crystal & symmetry & system & theory & remark & result \\
\hline
Mn$_2$O$_6$Te & P4$_2$/mnm & - & PBE+U & - & mean atomic volume 11.4 A^3/atom \\
F$_2$HfTe & P4/mmm & +2% biaxial strain in the (001) plane & TPSS & - & mean atomic volume 24.6 A^3/atom \\
MoS$_2$Se$_2$W & - & sheet & DFT (PBE) & - & lowest zone-center optical phonon frequency (negative if imaginary) 63.06 1/cm \\
ScGa3O6 & Cm & - & DFT (PBE) & - & enthalpy of formation -2.17 eV/atom \\
BaCu$_8$FeMg$_2$ & P6$_3$/mmc & - & DFT (PBE) & - & total magnetic moment per atom 0.00 μB/atom \\
GeNi$_2$Pt$_2$Si$_3$ & Pm & - & DFT (PBE) & doubtful: the k-mesh, or the interpolation on it, may be too coarse & DOS near E$_F$ (about ±0.2 eV) 0.297 states/eV per atom \\
AsBi$_4$ITe$_4$ & C2/m & +3% biaxial strain in the (100) plane & PBE+D3(BJ) & - & E$_{strained}$ − E$_{unstrained}$ 10.27 meV per atom; average in-plane stress (σ$_{xx}$ + σ$_{yy}$)/2 (tensile > 0) 1.619 GPa \\
CaGeHLiO$_4$ & P2$_1$ & - & rSCAN & - & electron effective mass m* 0.48 m_0 \\
Al$_3$Co$_3$Ti$_2$ & P$\bar{4}$m2 & +0.75% biaxial strain in the (001) plane & PET-OMat-S (machine-learned potential) & - & mean atomic volume 13.4 A^3/atom \\
Mg2Ag3Zn & R-3m & on the lattice of Mg2Cu3Zn & DFT (PBE) & - & average distance from each atom to its closest neighbor 2.632 Å; mean Ag-site bond distance (CN = 6) 2.511 Å \\
Pb$_2$SeSnTe$_2$ & P$\bar{3}$m1 & - & PBE0 & - & calculated lowest direct bandgap 1.062 eV \\
MgCd3Zn4O8 & P3m1 & -1% biaxial strain in the (0001) plane & DFT (PBEsol) & - & mean atomic volume 13.3 A^3/atom \\
HfO$_4$Ta & P$\bar{4}$m2 & - & DFT (PBEsol) & - & DOS near E$_F$ (about ±0.2 eV) 0.671 states/eV per atom \\
epsilon-FeSi & P2$_1$3 & +2% biaxial strain in the (111) plane & PET-MAD-S 1.6 (machine-learned potential) & - & mean atomic volume 11.0 A^3/atom \\
InSbS3 & C2/m & - & DFT (LDA) & - & mean atomic volume 23.6 A^3/atom \\
BiCl3 & - & sheet & DFT (r2SCAN) & - & CBM depth below vacuum 4.22 eV \\